Simulation summary

compound; space group; case; theory; result; experiment
MnF₄; I4₁md, No. 109; -; r2SCAN+U; "average discharge voltage to a 1.5 V cutoff vs. Li metal 3.32 V; lithium storage capacity with a lower cutoff voltage of 1.5 V 819 mAh/g; volume expansion on discharge to 1.5 V vs. Li metal 37 %"; -
Ba₂Sb₂Te₅; P2₁/c, No. 14; (111) facet; r2SCAN meta-GGA; specific surface energy 0.23 J m⁻²; -
SrVO₃F; Pnma, No. 62; -; r2SCAN meta-GGA; "crystal density 4.07 g/cm³; energy relative to competing phases 91 meV atom⁻¹; cohesive energy (E_coh) 5.73 eV atom⁻¹"; -
Pb₂TiO₃; Cm, No. 8; -; r2SCAN+U+rVV10; net spin moment 0.00 μB/atom; -
Ta2Cr3Pd7; P-3m1; -; r2SCAN meta-GGA; net spin moment 0.00 μB/atom; -
Ni₁₈O₁₇(OH)₂; R3̄m, No. 166; -; r2SCAN+U+rVV10; compression modulus 179 GPa; -
B2S3; Cm; -; HSE06 hybrid DFT; calculated band-gap energy 3.45 eV; B2S3 (phase not stated): band gap 3.7 eV
Sr₅P₃; R3̄m, No. 166; -; r2SCAN meta-GGA; formation energy -1.14 eV atom⁻¹; -
HfNb2O7; P21/c; -; r2SCAN+rVV10; V/N 11.7 Å^3/atom; -
NiPdO₃; R3̄, No. 148; -; r2SCAN+U; formation energy -0.86 eV atom⁻¹; -
AuCAs; P1̄, No. 2; -; r2SCAN+rVV10; formation energy 0.06 eV atom⁻¹; -
Zn₅Fe₅GaGeS₁₆; P1, No. 1; -; r2SCAN meta-GGA; V/N 20.9 Å^3/atom; -
Zr₂Nb₆Fe₁₁; P6̄m2, No. 187; -; r2SCAN meta-GGA; "crystal density 8.07 g/cm³; energy relative to competing phases 29 meV atom⁻¹; cohesive energy (E_coh) 5.39 eV atom⁻¹; Fermi-level density of states 0.86 per eV per atom"; -
TaFe4Si; Cmc21; -; r2SCAN with spin-orbit coupling in second variation; orbital moment mL of the most magnetic atom calculated with r²SCAN 0.076 Bohr magnetons; -
Li₂MgAs₂; Cmc2₁, No. 36; -; r2SCAN+rVV10; net spin moment 0.00 μB/atom; -
Sr₄HfTiO₈; Cmmm, No. 65; -; the RPA on formation and cohesion (on r2SCAN's orbitals); atomisation energy per atom within the random phase approximation (RPA) 6.01 eV atom⁻¹; -
ReBrCl₃; Pbca, No. 61; -; r2SCAN+rVV10; formation energy -0.76 eV atom⁻¹; -
Rb₂SrMn₄P₄; I4/mmm, No. 139; -; HSE06 hybrid DFT; calculated lowest direct bandgap 1.48 eV; -
CoGaSn2Sb3; Cm; -; r2SCAN+rVV10; calculated band-gap energy 0.00 eV; -
Ca₅Bi₆NiO₁₂Cl₆; Pm, No. 6; -; HSE06 hybrid DFT; calculated band-gap energy 3.67 eV; -
Pt₁₆Si₁₅As; Pm, No. 6; -; r2SCAN meta-GGA; occupied Pt d-band center -5.05 eV; -
HfP₂Se₆; P4₂/m, No. 84; -; r2SCAN+rVV10; formation energy -0.54 eV atom⁻¹; -
Li₂MnSiO₄(O₂); P2₁/m, No. 11; -; HSE06 hybrid DFT; V/N 9.3 Å^3/atom; -
CaSiF₆; R3̄, No. 148; -; r2SCAN meta-GGA; "shear modulus 20 GPa; elastic modulus 38 GPa"; -